First-principles data

Crystal & Case & Theory & Remark & Result \\
\hline
breakup of surface-bound IrH(CO)$_4$ into adsorbed IrH(CO)$_3$ and CO fragments on the (111) face of iridium already carrying 5.8 NH per square nanometer & 1.03 nm² cell & optB88-vdW//rev-vdW-DF2 & the same calculation in rev-vdW-DF2 missed its lab check on clean surfaces' barriers; the layer rearranges into a higher form than its reference, and a lower one may exist; an adsorbed state may be short-lived; an earlier saddle may be higher & activation energy (E$_a$) relative to the adsorbed reactant state 0.11 eV \\
reaction Rh(C2H4)2(acac)* → Rh(CH3C(O)CHC(CH2)O)(C2H4)2* + H* on Rh(211) precovered with 4.5 Si per nm² & 1.78 nm² cell, acac: acetylacetonate & optB88-vdW//rev-vdW-DF2 & the same calculation in rev-vdW-DF2 missed its lab check on clean surfaces' barriers & activation energy (E$_a$) relative to the adsorbed reactant state 0.72 eV; transition-state level on the energy profile, with the gas-phase reactant as zero -2.18 eV \\
splitting of Al(CH$_2$CHCH$_2$)(C$_2$H$_5$)* into Al(CH$_2$CHCH$_2$)* and C$_2$H$_5$* on the NiAl(100) surface with aluminum as the outermost layer & - & rev-vdW-DF2 & this method missed its lab check; the barrier may be far too high, as the path may not begin at the reactant's lowest pose & activation energy (E$_a$) relative to the adsorbed reactant state 0.99 eV \\
CH$_3$CH(CH$_3$)OH* dissociation to CH$_3$C(CH$_3$)OH* + H* on F/Ru(0001) with 11.8 F atoms/nm² & 1.02 nm² cell & RPBE//rev-vdW-DF2 & the barrier may be too high, as the path starts above the reactants' lowest state; the barrier may be too low, as DFT didn't follow the whole path & activation energy (E$_a$) relative to the adsorbed reactant state 1.47 eV \\
the reaction Mo(PhEt)2* → Mo(PhEt)* + PhEt* on Mo(110) precovered with 4.6 NH per nm² & 1.75 nm² cell, PhEt: ethylbenzene & rev-vdW-DF2 & this method missed its lab check on clean surfaces' barriers; the path may rise further; only an estimate, as no saddle converged & activation energy (E$_a$) relative to the adsorbed reactant state 1.19 eV \\
the reaction RuCl2(CO)3* → RuCl2(CO)2* + CO* on Al-terminated RuAl(100) precovered with 3.7 C2H5 per nm² & 1.07 nm² cell & r2SCAN+rVV10//rev-vdW-DF2 & the same calculation in rev-vdW-DF2 missed its lab check on clean surfaces' barriers; the layer rearranges into a higher form than its reference, and a lower one may exist & activation energy (E$_a$) relative to the adsorbed reactant state 0.82 eV \\